Calculated properties

## CaPtAs2O8 in C2/m
HSE results
calculated smallest direct gap: 3.503 eV